Task: estimate the DFT-r2SCAN result for Hf4ZrC2N3 [#107].
Answer: mean atomic volume 12.1 Å³/atom

Task: estimate the DFT-PBEsol result for an orthorhombic KCNS(010) slab (16.4 Å thick layer).
Answer: average nearest-neighbor distance ⟨dNN⟩ 1.719 Å, z_max − z_min of the slab's atomic positions 15.26 Å and minimum interatomic distance 1.186 Å

Task: estimate the r²SCAN-L result for B substituting for Zn in zinc-blende ZnS [F-43m] (1 in 27) (remark: doubtful).
Answer: total magnetization of the cell 0.249 μB and max. atomic spin moment ms 0.035 μB

Q: What does WC give for a slab cut parallel to the (001) plane of TaPt2 (~10 Å thick, outermost Pt replaced by Ni)?
A: The vacuum work function is 4.24 eV.

Task: estimate the DFT-HSE06 result for a Mg2Pd3Zn(110) slab [#123] (8.4 Å thick layer) (remark: doubtful: it includes the strain energy of another functional's geometry).
Answer: surface energy σ 1.23 J m⁻²

Q: What does DFT (LDA) give for YCr2O6 [#162]?
A: The magnetic moment is 0.33 μB per atom.

Q: What does rev-vdW-DF2 give for Zr substituting for La in LaYZnAl [F-43m] (1 in 8)?
A: The average DOS within approximately ±0.4 eV of the Fermi level is 0.741 states/eV per atom.

Task: estimate the DFT-r2SCAN result for the (0001) surface of D024 ZrPd3 [P63/mmc] (16.1 Å film).
Answer: surface energy σ 1.78 J m⁻²

Q: What does HSE03 give for an IrCo2Ni(11-20) slab [#187] (5.2 Å thick layer)?
A: The computed energy gap is 0.00 eV.

Q: What does DFT-HSE06 give for neutral antisite platinum on the lanthanum sublattice (PtLa) (next to 3 Pt) in La8IrPt5 [#82] (cell size N_atoms = 28)?
A: The average DOS within approximately ±0.4 eV of the Fermi level is 0.577 states/eV per atom.

Q: What does DFT-PBEsol give for Na2Mn3Cl8 [#166]?
A: The max. atomic spin moment ms is 4.331 μB.

Task: estimate the HISS result for a neutral Se-on-Te antisite (site 2 of 2) in Pb7S2Se2Te3 [P-1] (28-atom cell).
Answer: computed largest gap near EF 1.055 eV and computed occupied-unoccupied gap 1.055 eV

Task: estimate the SevenNet-0 (machine-learned potential) result for Co2ZnAl3 [#123] (remark: doubtful: it relaxed to a cell whose proportions differ from the given one's by over 8%).
Answer: modulus of rigidity (Hill average) 33.02 GPa, Hill Young's modulus EH 91.12 GPa, C11 218.0 GPa, C12 128.6 GPa, C13 101.7 GPa and C33 120.9 GPa

Task: estimate the DFT-HSE06 result for indium on the aluminum site (InAl) (8-fold site) in TiIr2RhAl4 [#166] (1 in every 16 substituted) (remark: not the ground state; doubtful: it includes the strain energy of another functional's geometry).
Answer: substitution energy E_sub 1.23 eV

Task: estimate the AM05 result for a neutral Ge vacancy (next to 3 Ni and 6 Ti) in TiNiGe [P31m] (27-atom cell, from the pure elements) (remark: doubtful: it includes the strain energy of another functional's geometry).
Answer: E_form 3.82 eV

Task: estimate the DFT-PBEsol result for nickel on the silver site (NiAg) in CaAgZnSi2 [#119] (1 in every 5 substituted).
Answer: substitution energy E_sub -0.90 eV

Q: What does AM05 give for a slab cut parallel to the (010) plane of Ag3O4 (~9 Å thick, outermost O replaced by N)?
A: The average DOS within approximately ±0.2 eV of the Fermi level is 0.461 states/eV per atom.

Task: estimate the DFT-PBEsol result for RbLiRuF6 [#149] (remark: doubtful: the gap is so narrow that the bands may be crossed or inverted).
Answer: computed energy gap 0.05 eV

Task: estimate the DFT-r2SCAN result for a neutral La vacancy in LaYO3 [P-6m2] (45-atom cell, from the pure elements).
Answer: E_form 11.14 eV

Task: estimate the DFT-r2SCAN result for hafnium on the vanadium site (Hf_{V}) in Cr3Si-type V3Pt (x_Hf = 8.33%).
Answer: average DOS within approximately ±0.4 eV of the Fermi level 1.067 states/eV per atom

Q: What does optPBE-vdW give for a sheet of Cu2MoSe4 [I-42m] (2 layers)?
A: The conduction-band effective mass is 0.98 m_0.

Q: What does DFT-PBEsol give for Ta5NbMo6 [Immm]?
A: The ΔHf is -0.18 eV atom⁻¹.

Q: What does r²SCAN+D3(BJ)-ATM give for CaAu2Al [R-3m]?
A: The ΔHf is -0.67 eV atom⁻¹.

Task: estimate the DFT-r2SCAN result for a slab cut parallel to the (110) plane of ScPtAgZn (~9 Å thick, outermost Ag replaced by Au) (remark: doubtful).
Answer: average DOS within approximately ±0.2 eV of the Fermi level 0.445 states/eV per atom